Simulation summary

[r2SCAN, of the electrons alone, at long wavelengths] hexagonal Dy3WO9B (P63, #173): refractive index = 2.030, birefringence δ = 0.029
[r2SCAN, of the electrons alone, at long wavelengths] triclinic ZrS3C2N2 (P-1, #2): refractive index = 2.157, birefringence δ = 0.473
[r2SCAN, of the electrons alone, at long wavelengths] rhombohedral Nb3Na4SbO12 (R3c, #161): refractive index = 2.148, birefringence δ = 0.015
[r2SCAN, of the electrons alone, at long wavelengths] Cs2GeBrCl3 (Aem2): refractive index = 1.929, birefringence δ = 0.281
[r2SCAN, of the electrons alone, at long wavelengths] rhombohedral NaAsF6 (R-3): refractive index = 1.359, birefringence δ = 0.002
[r2SCAN, of the electrons alone, at long wavelengths] rhombohedral InLuF6 (R-3, #148): refractive index = 1.422, birefringence δ = 0.004
[HSE06, of the electrons alone, at long wavelengths] CaFe2O4-type strontium yttrate: refractive index = 1.916, birefringence δ = 0.044
[r2SCAN, of the electrons alone, at long wavelengths] monoclinic Au2NaK3As2 (P21/m, #11): refractive index = 2.737, birefringence δ = 0.971
[r2SCAN, of the electrons alone, at long wavelengths] Li2HfF6 (P-31m): refractive index = 1.493, birefringence δ = 0.007
[r2SCAN, of the electrons alone] rhombohedral ZrCaN2 (R-3m, #166): refractive index = 2.930, birefringence δ = 0.309
[r2SCAN, of the electrons alone, at long wavelengths] orthorhombic Ge7SiAs8Se8 (Fdd2, #43): refractive index = 2.932, birefringence δ = 0.411
[r2SCAN, of the electrons alone, at long wavelengths] monoclinic Al2BP3O12 (C2, #5): refractive index = 1.504, birefringence δ = 0.007